First-principles data

PBEsol gives a neutral tin vacancy (V_{Sn}) in Ag2SnSbTe4 (space group #10) (32-site supercell, all Δμ = 0 relative to the elemental phases) an energy of formation of 1.29 eV.